crystal & system & theory & remark & overall reaction energy per atom removed [eV] \\
\hline
amorphous-state ZrF4 & reaction Zr* + 4 F* + 3 SiCl4(g) → Zr vacancy + ZrFCl3(g) + 3 SiFCl3(g) at a top Zr atom (originally bonded to 6 F), A = 1.39 nm² per surface cell & r²SCAN+rVV10 & this method missed its lab check on which materials etch; one site of one small amorphous model & 1.94 \\